Formula, Space group, Method, Elastic constant C33 [GPa], Elastic constant C44 [GPa], Voigt-Reuss-Hill Poisson ratio ν_VRH, v_L (polycrystal) [km/s], Shear sound speed (polycrystalline) [km/s], Debye temperature (elastic) [K]
tetragonal CaRh2P2, I4/mmm, PBEsol, 260.5, 79.79, 0.275, 6.211, 3.460, 462.0